With HSE06 on r²SCAN geometries, we obtain for In-doped wurtzite CdSe (P6₃mc) with 6.25% of the Cd sites replaced by In (1.1×10²¹ cm⁻³) (without spin-orbit coupling, r2SCAN+rVV10 cell size and shape kept as before doping, periodically spaced neutral dopants) (remark: this method missed its lab check; the mass is rough, as the band is strongly mixed) an optical effective mass of the electrons of 0.458 m_e and a unscreened plasma energy of 1.82 eV. With r²SCAN ΔSCF on r²SCAN+rVV10 geometries, we obtain for a C atom (bonded to 3 H and C) of intact adsorbed RuCpEt(CO)2 on bare W(110) (coverage 0.88 per nm²) (remark: not checked against measurements) a core-level C 1s binding-energy shift (relative to C bonded to 3 H and C in gaseous RuCpEt(CO)2, after adding the adsorbate-free surface's work function) of -0.65 eV, an initial-state part of the C 1s shift (relative to C bonded to 3 H and C in gaseous RuCpEt(CO)2, after adding the adsorbate-free surface's work function) of 1.27 eV and a final-state (screening) part of the C 1s shift (relative to C bonded to 3 H and C in gaseous RuCpEt(CO)2, after adding the adsorbate-free surface's work function) of -1.92 eV. Calculations on a complex of a titanium-for-magnesium substitution and a scandium-for-magnesium substitution in periclase (MgO) (charge 0, spin 3/2, about C2v symmetry, nucleus: Sc with 6 O at 2.12 to 2.22 Å, part of the defect, 2.71 Å from the atom with the most spin) with hybrid DFT (HSE06) yield a net spin on the atom (in its Voronoi cell) of 0.465 electrons, a net s spin on the atom (in its PAW sphere) of 0.009 electrons, a net p spin on the atom (in its PAW sphere) of 0.015 electrons and a net d spin on the atom (in its PAW sphere) of 0.439 electrons. Calculations on a freestanding 4.03 nm thick membrane with (110) surface orientation, made of cubic OsAl (space group Pm3̄m) (number of atomic layers: 19, T: 300 K, transport axis: [11̄0]) with PBEsol + non-self-consistent spin-orbit coupling on rescaled r²SCAN geometries (remark: not checked against measurements) yield a ballistic conductance per width (Fermi level shifted by -0.2 eV) of 46.3 G₀/nm, a ballistic conductance per width (Fermi level shifted by -0.1 eV) of 44.9 G₀/nm, a ballistic conductance per width (Fermi level shifted by +0.1 eV) of 42.8 G₀/nm and a ballistic conductance per width (Fermi level shifted by +0.2 eV) of 40.6 G₀/nm. With r²SCAN on HSE06 geometries, we obtain for Al on Zr's site next to Ta on Zr's site in monoclinic ZrO2 (space group P21/c) (charge +1, spin 1/2, about C1 symmetry, nucleus: Ta with 7 O at 1.95 to 2.26 Å, part of the defect, 4.04 Å from the atom with the most spin) (remark: a lower, rearranged state exists) a net spin on the atom (in its Voronoi cell) of -0.001 electrons. Calculations on a neutral P atom on N's site in H-covered GaN(0001) (H on three top atoms in four, 1.05 nm² cell) with HSE06-D3(BJ)//r²SCAN+rVV10 (remark: r2SCAN+rVV10 missed its lab check) yield a segregation energy from the sixth atomic layer to the second atomic layer (negative if favourable) of -1.16 eV. Calculations on a surface Ga atom (bonded to 3 N, and to Cl of the adsorbate; 0.2 Å below the adsorbate-free surface's top heavy atom; one of 2 alike) beside reacted SiHCl3 (split into Cl2HSi (on Ga and N) and Cl (on Ga)) on clean (101̄0) surface of GaN (at a coverage of 1.01/nm²) with r²SCAN ΔSCF on r²SCAN+rVV10 geometries (remark: its lab check passed, but had no case like this; other products may be lower) yield a core-level Ga 2p3/2 binding-energy shift (relative to the substrate's own line) of 0.46 eV, an initial-state part of the Ga 2p3/2 shift (relative to the substrate's own line) of 0.37 eV and a final-state (screening) part of the Ga 2p3/2 shift (relative to the substrate's own line) of 0.09 eV. Calculations on a sulfur-for-oxygen substitution in ordered Hf₀.₅Zr₀.₅O₂ (space group Pc) (O site, 2 Hf + 1 Zr neighbours at a mean 2.11 Å, net moment 1 μB at charge +3 and 0 μB at charge +2, metastable form at charge +3) with DD-r²SCAN (remark: one charge is never the lowest (negative U); the host itself traps this carrier about as well) yield a transition level above valence band (+3/+2) of 0.80 eV and a transition level below conduction band (+3/+2) of 5.53 eV. With DFT (PBEsol), we obtain for the band of the C-H stretch of CH3 bonded to C (mixed with the C-H stretch of CH2 bonded to C and Ga; one mode per cell) at the reacting site after the step O-H* + GaEt3 → O-GaEt2* + C2H6 on hydroxylated m-HfO₂(1̄11) with 2.3 terminal and 2.3 bridging OH groups per nm² (1.3 nm² supercell) (remark: such values missed their lab check in r2SCAN+rVV10; the product may have lower forms) a harmonic wavenumber of 2976 cm-1. Calculations on a loss peak (mostly the O-H stretch of OH bonded to three La) in the infrared difference spectrum (after less before, reacting groups only, field normal to the surface, 20 cm-1 line width) of the step O-H* + SiMe3(NMe2) → O-SiMe3* + HNMe2 on hydroxylated hexagonal La2O3(0001), with 10.0 OH per nm² (1.2 nm² cell) with r²SCAN+rVV10 (remark: such values missed their lab check in r2SCAN+rVV10; one of several forms of this termination; the product may have lower forms) yield a harmonic wavenumber of 3816 cm-1. Calculations on RP Sr₃Ti₂O₇ (I4/mmm film, (001) orientation, biaxial strain of +0.5%, a ≤ b along the ideal Ruddlesden-Popper axes) with DFT (PBEsol) (remark: the same calculation in r2SCAN+rVV10 missed its lab check; r2SCAN+rVV10 missed a lab check of how strain shifts anatase's soft mode) yield a soft-mode share of the ionic permittivity along a of 0.93 and a soft-mode share of the ionic permittivity along b of 0.93. With harmonic transition-state theory on r²SCAN+rVV10//rev-vdW-DF2, we obtain for the reaction Ir(EtCp)(chd)* → Ir(chd)* + (EtCp)* on Ir(111) precovered with 5.6 NH per nm² (1.61 nm² cell, chd: 1,3-cyclohexadiene) (remark: the same calculation in rev-vdW-DF2 missed its lab check on clean surfaces' barriers; the layer rearranges into a lower form than its reference; counts from the reactant's rearranged layer; the top may be too high, as its layer is in a higher form than the reactant's; the search may have missed a lower arrangement of the layer; the path may rise further; only an estimate, as no saddle converged; may be too fast, as any rise to the separated fragments isn't counted) a log10 of the forward rate constant in s⁻¹ (200 °C) of -4.6, a log10 of the forward rate constant in s⁻¹ (300 °C) of -1.5 and a log10 of the forward rate constant in s⁻¹ (400 °C) of 0.6.